Calculated properties

We ran r2SCAN+rVV10 with HSE06 band edges on InSe on WSTe (remark: this method failed a lab check: barrier for holes) and found that its valence band step from InSe to WSTe is 1.758 eV.